Calculations on AgNaCsI₃ (P2₁/m) with r2SCAN+rVV10 yield an enthalpy of formation of -1.17 eV/atom. With r²SCAN, we obtain for Pt₄CsO₈ (R3̄m) an enthalpy of formation of -0.72 eV/atom. Calculations on YMo2Si2C (P4/mmm) with r²SCAN yield an enthalpy of formation of -0.47 eV/atom. Calculations on ScCuRbCl₆ (C2) with r2SCAN+rVV10 yield an enthalpy of formation of -1.89 eV/atom. Calculations on ZnNiLa₄ (P2₁/m) with r²SCAN yield an enthalpy of formation of -0.17 eV/atom. With r²SCAN, we obtain for Pt₁₅NiMg₄ (P4/mmm) an enthalpy of formation of -0.52 eV/atom. With r²SCAN, we obtain for In₈Ba₃Ge₃ (Immm) an enthalpy of formation of -0.37 eV/atom. With r²SCAN, we obtain for NiSrSi (P2₁/c) an enthalpy of formation of -0.55 eV/atom. With r²SCAN, we obtain for Ru₆Ag₄O₁₉ (I23) an enthalpy of formation of -0.72 eV/atom. Calculations on Cu₂YSi₂ (P4/nmm) with r²SCAN yield an enthalpy of formation of -0.56 eV/atom. Calculations on HfO₆S (Pnma) with r²SCAN yield an enthalpy of formation of -2.03 eV/atom. With r²SCAN, we obtain for β1-ZnPd an enthalpy of formation of -0.59 eV/atom. With r²SCAN, we obtain for RuSc₂P (Amm2) an enthalpy of formation of -1.00 eV/atom. Calculations on Ga₅MgSc₄ (P4/mmm) with r²SCAN yield an enthalpy of formation of -0.52 eV/atom. Calculations on Ga₈Zn₂Pt (C2/m) with r²SCAN yield an enthalpy of formation of -0.08 eV/atom. With r²SCAN, we obtain for AlV₃Hf₂ (R3̄m) an enthalpy of formation of -0.14 eV/atom.